hexagonal SnTa3S8 in P63mc, hexagonal
functional: r2SCAN
average QTAIM charge of Sn: 1.33 e
average QTAIM charge of Ta: 2.11 e
average QTAIM charge of S: -0.96 e

Zr2NbGe6 in C222
functional: r2SCAN
average QTAIM charge of Zr: 1.40 e
average QTAIM charge of Nb: 0.94 e
average QTAIM charge of Ge: -0.62 e